formula, symmetry, case, theory, remark, result
RuSi, Pm-3m, "Ca migration by the vacancy mechanism, on Ru's site, paired with a vacancy of Ru", DFT-r2SCAN, not checked against measurements; an upper bound; activation energies built on it missed their lab check, "3D migration barrier 3.40 eV; E_saddle,max (solute hops) − E_min (solute–vacancy pair) 1.66 eV"
rhombohedral AlLaO₃, -, "interstitial As (Asᵢ) diffusion, path: the lowest for long-range travel, charge +3", DFT-r2SCAN, an unconfirmed saddle; not checked against measurements, activation barrier for hopping 1.12 eV
ZrC, #225, "Sn diffusing by the vacancy mechanism, replacing zirconium, with a zirconium-site vacancy as its partner", RPBE on r2SCAN geometries, not checked against measurements; a lower path may be missing; activation energies built on it missed their lab check, "3D migration barrier 5.52 eV; E_saddle,max (solute hops) − E_min (solute–vacancy pair) 3.88 eV"
MoC, #187, "Ge diffusing by the vacancy mechanism, replacing molybdenum, with a molybdenum-site vacancy as its partner", optB86b-vdW on r2SCAN geometries, not checked against measurements; activation energies built on it missed their lab check, "barrier to migration parallel to the (001) plane 2.88 eV; upper bound on the 3D migration barrier 3.41 eV; E_saddle,max (solute hops) − E_min (solute–vacancy pair) 0.36 eV"
diffusion of the pair of substitutional Ta and a vacancy on Al sites in bulk Al3Sc, -, -, DFT-PBEsol, the same calculation in r2SCAN missed its lab check, barrier to migration 1.50 eV
WSi₂, #139, interstitial Sn (Snᵢ) diffusion, DFT-r2SCAN, not checked against measurements, barrier to migration parallel to the (001) plane 2.86 eV; upper bound on the 3D migration barrier 4.14 eV
NbC, Fm-3m, "K migration by the vacancy mechanism, on Nb's site, paired with a vacancy of Nb", DFT-r2SCAN, not checked against measurements; an upper bound; activation energies built on it missed their lab check, "3D migration barrier 4.27 eV; E_saddle,max (solute hops) − E_min (solute–vacancy pair) 2.93 eV"
TiSi, Pnma, "V migration by the vacancy mechanism, on Ti's site, paired with a vacancy of Ti, axes b < c < a", DFT-r2SCAN, not checked against measurements; activation energies built on it missed their lab check, "migration energy along [010] 3.33 eV; upper bound on the 3D migration barrier 3.62 eV; E_saddle,max (solute hops) − E_min (solute–vacancy pair) 3.33 eV"
AlRh, #221, "Ru diffusing by the vacancy mechanism, Ru substituting for Al together with an Al vacancy as the initial state, whose lowest-energy solute-vacancy complex places Ru on an Rh site", RPBE on r2SCAN geometries, not checked against measurements; an upper bound; activation energies built on it missed their lab check, "3D migration barrier 2.24 eV; E_saddle,max (solute hops) − E_min (solute–vacancy pair) 1.94 eV"
Al₂Pt, #225, "Cr diffusing by the vacancy mechanism, replacing aluminum, with an aluminum-site vacancy as its partner", RPBE on r2SCAN geometries, not checked against measurements; activation energies built on it missed their lab check, "3D migration barrier 0.87 eV; E_saddle,max (solute hops) − E_min (solute–vacancy pair) 0.68 eV"
IrO₂, #136, "Ga diffusing by the vacancy mechanism, replacing iridium, with an iridium-site vacancy as its partner", DFT-r2SCAN, not checked against measurements; activation energies built on it missed their lab check, "3D migration barrier 4.82 eV; E_saddle,max (solute hops) − E_min (solute–vacancy pair) 3.17 eV"
W₅Si₃, #140, native W interstitial (Wᵢ), DFT-r2SCAN, this method missed its lab check on diffusion in compounds; its lowest form is W on Si's site plus Si interstitial; a lower path may exist; the path runs obliquely to this direction, "in-plane migration energy E_m (⊥ c) 2.02 eV; sum of defect formation energy and basal-plane migration barrier, stoichiometric crystal at 300 °C 7.28 eV; diffusion barrier within the basal plane with the lowest metastable state along the pathway as the energy zero 1.84 eV; saddle-point energy relative to the unreconstructed defect, in the basal plane 1.29 eV"
theta-Al2O3, C2/m, "Br migration by the interstitial mechanism, path: the lowest for long-range travel along one line, charge +1", DFT-r2SCAN, not checked against measurements, "activation barrier for hopping 0.28 eV; volume of migration, defined as +∂E_m/∂p 1.8 Å³; strain derivative of the migration barrier for biaxial strain in the (001) plane (tensile positive) -171 meV/%; strain derivative of the migration barrier for uniaxial stress along [100] (tensile strain positive) -49 meV/%"
zinc-blende GaP, F-43m, "S migration by the interstitial mechanism, path: the lowest for long-range travel, charge 0", DFT-HSE06, not checked against measurements, "activation barrier for hopping 0.93 eV; volume of migration, defined as +∂E_m/∂p 2.6 Å³; rate of change of the diffusion barrier with equibiaxial tensile strain in the (001) plane, lowest value over orientations -45 meV/%; strain derivative of the migration barrier for biaxial strain in the (001) plane (tensile positive), maximum over orientations 41 meV/%; lowest (signed) strain coefficient of the migration energy among orientations, under uniaxial tension along [110] -38 meV/%; highest change in migration barrier per unit tensile strain over all orientations, uniaxial stress along [110] 78 meV/%"
diffusion of the interstitial H along the coincidence interface of tetragonal MoSi2(110) with Ru(0001), -, "7:19 coincidence cell, rotation angle 4.2°, Ru strained by 1.6% and 1.3%", RPBE, the same calculation in r2SCAN missed its lab check; an idealized interface, "migration barrier along [1̄11] 0.42 eV; in-plane diffusion barrier normal to [1̄11] 0.42 eV; excess migration barrier over bulk for the easiest direction 0.06 eV; migration barrier in the easiest direction minus the bulk's, plus the segregation energy -0.85 eV"
Ti, #194, "La diffusing by the vacancy mechanism, replacing titanium, with a titanium-site vacancy as its partner", PBEsol on r2SCAN geometries, not checked against measurements, "barrier to migration parallel to the (001) plane 1.19 eV; upper bound on the 3D migration barrier 1.24 eV; E_saddle,max (solute hops) − E_min (solute–vacancy pair) 1.19 eV; solute–vacancy binding enthalpy at 0 K (positive when the pair is bound) 1.11 eV"
Al₃Ru₂, #139, "Mg diffusing by the vacancy mechanism, replacing aluminum, with an aluminum-site vacancy as its partner", PBEsol on r2SCAN geometries, not checked against measurements; an upper bound; activation energies built on it missed their lab check, "barrier to migration parallel to the (001) plane 1.04 eV; upper bound on the 3D migration barrier 3.61 eV; E_saddle,max (solute hops) − E_min (solute–vacancy pair) 0.51 eV"
diffusion of the pair of substitutional Al and a vacancy on Si sites along the Σ5 (310)[001] symmetric tilt grain boundary in fluorite CoSi2, -, -, DFT-r2SCAN, not checked against measurements; a lower path may exist, "migration barrier along [001] 2.30 eV; migration barrier along [13̄0] 2.41 eV; excess migration barrier over bulk for the easiest direction 0.28 eV; migration barrier in the easiest direction minus the bulk's, plus the segregation energy -1.77 eV"
Mo₃Si, #223, interstitial Rh (Rhᵢ) diffusion, optB86b-vdW on r2SCAN geometries, not checked against measurements, "3D migration barrier 0.92 eV; solution energy at the highest saddle point, relative to bulk Rh 6.64 eV"
α-quartz GeO2, P3121, "Br migration by the interstitial mechanism, path: the lowest for long-range travel along one line, charge -1", DFT-r2SCAN, not checked against measurements, activation barrier for hopping 0.20 eV
W, -, "V(W)-mediated Nb(W) diffusion, path: the lowest for long-range travel", DFT-r2SCAN, -, activation barrier for hopping 1.87 eV
W2C, P-31m, "Ca migration by the vacancy mechanism, on W's site, paired with a vacancy of W", DFT-r2SCAN, not checked against measurements; activation energies built on it missed their lab check, "migration energy along [001] 3.56 eV; upper bound on the 3D migration barrier 3.71 eV; E_saddle,max (solute hops) − E_min (solute–vacancy pair) 1.82 eV"
diffusion of the pair of substitutional W and a vacancy on Al sites in bulk θ-CuAl2, -, -, DFT-r2SCAN, not checked against measurements, barrier to migration 1.31 eV
diffusion of the pair of substitutional P and a vacancy on Si sites along the coincidence interface of tetragonal MoSi2(110) with Si-terminated 3C-SiC(111), -, "matched at 4:9 surface cells, rotated by 0.1°, SiC strained by -2% and -2.3%", DFT-r2SCAN, this method missed its lab check; an idealized interface, "migration barrier along [1̄11] 1.87 eV; in-plane diffusion barrier normal to [1̄11] 1.87 eV; excess migration barrier over bulk for the easiest direction 1.01 eV; migration barrier in the easiest direction minus the bulk's, plus the segregation energy -0.03 eV"
zincblende BN, -, "interstitial Ni (Niᵢ) diffusion, path: the lowest for long-range travel, charge +2", DFT-r2SCAN, not checked against measurements, activation barrier for hopping 1.32 eV
RhSi, Pnma, "Be migration by the interstitial mechanism, axes b < a < c", DFT-r2SCAN, not checked against measurements, "barrier to migration parallel to the (100) plane 1.67 eV; 3D migration barrier 1.86 eV; solution energy at the highest saddle point, relative to bulk Be 1.92 eV"
ZrB₂, #191, interstitial Ga (Gaᵢ) diffusion, PBEsol on r2SCAN geometries, not checked against measurements; a lower path may be missing, 3D migration barrier 4.37 eV
ZrN, Fm-3m, "Y migration by the vacancy mechanism, on Zr's site, paired with a vacancy of Zr", RPBE on r2SCAN geometries, not checked against measurements; activation energies built on it missed their lab check, "3D migration barrier 4.09 eV; E_saddle,max (solute hops) − E_min (solute–vacancy pair) 3.80 eV"
diffusion of the Mo vacancy along the coincidence interface of tetragonal MoSi2(110) with two sheets of graphene, -, "4:13 surface unit cell match, twist angle 13.9°, graphene strain 2.1% and 1.8%", RPBE+D4, the same calculation in r2SCAN missed its lab check; an idealized interface, migration barrier along [1̄11] 2.63 eV; in-plane diffusion barrier normal to [1̄11] 2.63 eV
Ti₂N, #136, "Cr diffusing by the vacancy mechanism, replacing titanium, with a titanium-site vacancy as its partner", optB86b-vdW on r2SCAN geometries, not checked against measurements; activation energies built on it missed their lab check, "barrier to migration parallel to the (001) plane 2.61 eV; upper bound on the 3D migration barrier 2.61 eV; E_saddle,max (solute hops) − E_min (solute–vacancy pair) 2.61 eV"
diffusion of the pair of substitutional Ge and a vacancy on Al sites along the coincidence interface of Al3Sc(111) with O-terminated α-quartz SiO2(0001), -, "3:4 lattice match, 30° rotation, strains of 1.7% and 1.7% in SiO₂", DFT-r2SCAN, this method missed its lab check; an idealized interface; a lower structure may exist, "migration barrier along [101̄] 2.51 eV; migration barrier along [1̄21̄] 2.51 eV; excess migration barrier over bulk for the easiest direction 1.29 eV; migration barrier in the easiest direction minus the bulk's, plus the segregation energy -0.91 eV"
grain-boundary diffusion of interstitial F along the Σ3 (111)[11̄0] STGB of CsCl-type RuAl, -, -, DFT-PBEsol, not checked against measurements, "migration barrier along [11̄0] 1.67 eV; migration barrier along [112̄] 1.67 eV; excess migration barrier over bulk for the easiest direction 1.55 eV; migration barrier in the easiest direction minus the bulk's, plus the segregation energy -1.07 eV"